| formula | symmetry | functional | result |
|---|---|---|---|
| Lu4O4Se3 | Amm2 | r2SCAN shifted to the HSE06 gap | n (E ∥ a, λ = 589 nm) 5.42; RI at 589 nm (along b) 2.46; index of refraction for c-polarized light (589 nm) 2.32 |
| Cu2Ba2S3 | C2/m | r2SCAN+rVV10 | Pugh ratio (K/G) 2.78; compressional wave velocity 3.99 km/s; shear-wave speed c_s 1.97 km/s; mean sound velocity v_m 2.21 km/s; θ_Debye 224 K; theoretical minimum κ_L 0.51 W/(m·K) |
| CeLa2Cs2S6 | C2/m | r2SCAN+rVV10 | convex hull distance ΔE_hull 42 meV atom⁻¹; cohesive energy 5.12 eV/atom; ρ 3.88 g/cm³ |
| AgPt3Pd2 | P4/mmm | r2SCAN | V_zz at the Pd nucleus 1.58 ×10²¹ V/m²; Pd quadrupolar asymmetry parameter η_Q 0.00; unsigned quadrupole coupling constant (QCC) of Pd 25.2 MHz; max. NQR freq. (Pd) 7.57 MHz; V_zz at the Ag nucleus -2.86 ×10²¹ V/m²; Ag quadrupolar asymmetry parameter η_Q 0.00 |